{"compound": "ScZrPdAu", "space_group": "Pmm2, no. 25", "method": "r2SCAN meta-GGA", "atomic volume [Å^3/atom]": 18.9}